Simulation summary

Q: What does rev-vdW-DF2 give for the reaction Ta(N(CH3)2)3N* → Ta(N(CH3)2)3* + N* on N-terminated ε-TaN(10-11) (remark: a lower path, on which other bonds change too, may exist)?
A: The length of the breaking Ta-N bond in the transition state is 3.33 Å, the magnitude of the imaginary vibrational wavenumber at the saddle point, slab kept rigid is 22 cm-1, the transition-state net Bader charge of the adsorbate is -0.59 e and the change in forward activation energy on including zero-point energy is 0.03 eV.